Simulation summary

r²SCAN ΔSCF on r²SCAN+rVV10 geometries gives a Cl atom (bonded to Si of the surface; one of 2 alike) of reacted Cl2 (split into 2 × Cl (on Si)) on H/Si(110) (1 ML, one H on each top Si) (adsorbed at a surface density of 0.80 × 10¹⁴ per cm²) (remark: not checked against measurements; other products may be lower) a core-level Cl 2p3/2 binding-energy shift (relative to Cl bonded to Cl in gaseous Cl2) of -3.99 eV, an initial-state part of the Cl 2p3/2 shift (relative to Cl bonded to Cl in gaseous Cl2) of -1.68 eV and a final-state (screening) part of the Cl 2p3/2 shift (relative to Cl bonded to Cl in gaseous Cl2) of -2.31 eV.

PBEsol ΔSCF on r²SCAN+rVV10 geometries predicts that a Cl atom (in BCl2; bonded to B; accepting 2 H bonds from N; one of 2 alike) of the adsorbed product of the step N-H* + BCl3 → N-BCl2* + HCl on TiN(111), with a full layer of NH in the places of the next N (coverage 1.08 per nm²) (remark: not checked against measurements; an idealized termination; the product may have lower forms; the hole is probably overscreened in this small cell) has a core-level Cl 2p3/2 binding-energy shift (relative to Cl bonded to B in gaseous BCl3, after adding the adsorbate-free surface's work function) of -4.15 eV.

PBEsol ΔSCF on r²SCAN+rVV10 geometries gives a Cl atom (in Cl4Ta; bonded to Ta; one of 2 alike) of the adsorbed product of the step O-H* + TaCl5 → O-TaCl4* + HCl on amorphous HfO2 with a surface OH density of 6.7 nm⁻² (adsorbed at a surface density of 0.84 × 10¹⁴ per cm²) (remark: not checked against measurements; one small patch, and a learned potential made the glass; the product may have lower forms) a core-level Cl 2p3/2 binding-energy shift (relative to Cl bonded to Ta in gaseous TaCl5, a mean over 5 such atoms) of -2.53 eV.

PBEsol ΔSCF on r²SCAN+rVV10 geometries predicts that a Cl atom (bonded to Ge of the surface; one of 2 alike) of the adsorbed product of the step MoO2Cl* → MoO2* + Cl* (earlier: MoO2Cl2 dissociates at its bond to Cl) on clean Ge(100)-p(2×2) surface with asymmetric dimers (adsorbed at a surface density of 0.78 × 10¹⁴ per cm²) (remark: not checked against measurements; the product may have lower forms) has a core-level Cl 2p3/2 binding-energy shift (relative to Cl bonded to Mo in gaseous MoO2Cl2) of -3.52 eV.